First-principles data

| Formula | Case | Theory | Remark | Gain of s electrons in the atom's sphere (relative to the same atom without the defect) |
|---|---|---|---|---|
| amorphous InGaZnO4 | In atom (with a share of the trapped electrons; neighbours O at 2.09, 2.13, 2.18 and 2.42 Å; nearest metal Zn at 2.67 Å; 1.81 Å from the defect) at an O vacancy (charge 0; the missing O was bonded to 2 In, 1 Ga and 1 Zn; nearest metals In at 1.8 Å, Zn at 1.9 Å, Ga at 2.2 Å, In at 2.7 Å and Zn at 3.2 Å) | r²SCAN | a learned potential made the glass | 0.14 |